Calculated properties

* H2* + Br* → HBr* + H* on Mo(321): rev-vdW-DF2 (remark: not checked against measurements) reaction energy (each species adsorbed separately) 1.64 eV
* α-cristobalite SiO2(101) with 4.9 single Si-OH groups per nm², reaction O-BCl2* + NH3 → O-BCl(NH2)* + HCl (co-reactant's ligand exchange; following O-H* + BCl3 → O-BCl2* + HCl; the grafted B is bonded to one O of the surface), A = 1.63 nm² per surface cell: HSE06-D3(BJ)//r2SCAN+rVV10 (remark: not checked against measurements; other bonds change too) reaction energy (from the separated reactants to the separated products) -0.39 eV
* amorphous hydrogenated silicon carbonitride (a-SiCN:H) containing 39 at.% hydrogen (Si36N22C28H54 model), reaction Si-N + H2S → Si-SH + H-N of one molecule with one Si-N bond, lowest value found among bonds of this type: r2SCAN on r2SCAN+rVV10 geometries (remark: the same calculation in r2SCAN+rVV10 missed its lab check on reaction energies; the glass is a bond-switching model) reaction energy (from the free gas and the empty glass, negative if favourable) -0.96 eV
* fluorosilicate glass (SiOF) with 7% F (modelled as Si36F8O68), reaction Si-F + HF → Si-F + HF of one molecule with one Si-F bond, at one 1.58 Å bond picked for a low transition state, with the attacked Si bonded to F at 1.58, O at 1.60, O at 1.61 and O at 1.61 Å, and the leaving F to Si at 1.58 Å, the 1st of 2 such: PBE0-D3(BJ) on r2SCAN+rVV10 geometries (remark: the same calculation in r2SCAN+rVV10 missed its lab check on reaction energies; the glass is a bond-switching model; an exchange, so it measures only a rearrangement of the glass) reaction energy (from the free gas and the empty glass, with the by-product removed to the gas, negative if favourable) 0.00 eV
* the reaction SiHF2* → SiF2* + H* on Si-terminated tetragonal MoSi2(112): rev-vdW-DF2 (remark: not checked against measurements) reaction energy (each species adsorbed separately) -0.18 eV
* Al(CH3)2F* → Al(CH3)F* + CH3* on Al-terminated γ-TiAl(110): optB88-vdW//rev-vdW-DF2 (remark: this method puts whole depositions too far uphill) reaction energy (each species adsorbed separately) 0.01 eV
* amorphous Ta2O5 surface bearing 4.7 OH groups per nm², reaction MoCl5 → MoCl4* + Cl* at a full inhibitor layer of acetic acid (bound by AcOH + OH* → C2H3O2* + H2O; 3.9 per nm²), A = 1.27 nm² per cell: r2SCAN+rVV10 (remark: not checked against measurements; one patch of a glass that a learned potential made; the reference layer relaxed to a lower form; the slab has a lower form) reaction energy (from the separated reactants to the adsorbed products) -0.84 eV
* HCN* → CH* + N* on Si-terminated HfSi(210) (b < c < a): r2SCAN+rVV10//rev-vdW-DF2 (remark: not checked against measurements) reaction energy (each species adsorbed separately) -0.93 eV
* reaction Al(C2H5)3Br* + ScBr2* → Al(C2H5)2Br* + Sc(C2H5)Br2* on the Al/Sc-terminated Al3Sc(111) surface: rev-vdW-DF2 (remark: this method puts whole depositions too far uphill) reaction energy (each species adsorbed separately) -0.75 eV
* elementary step HCl(ads) → Cl(ads) + H(ads) on the Si-terminated (011) surface of MnP-type RhSi (axes b < a < c): optB88-vdW//rev-vdW-DF2 (remark: not checked against measurements) reaction energy (each species adsorbed separately) -1.38 eV
* the reaction Co(CH2CHCH2)(CO)3* → Co(CH2CHCH2)(CO)2* + CO* on Si-terminated CoSi2(111): r2SCAN+rVV10//rev-vdW-DF2 (remark: this method puts whole depositions too far uphill; an adsorbed state has a lower form, perhaps behind a barrier) reaction energy (each species adsorbed separately) -2.16 eV
* reaction RuCl2* + H* → RuCl* + HCl* on Ru/Si-terminated CsCl-type RuSi(110): rev-vdW-DF2 (remark: this method puts whole depositions too far uphill) reaction energy (each species adsorbed separately) 1.30 eV